Simulation summary

[r2SCAN] W₉FeAl (space group #65): volume = 15.4 Å³/atom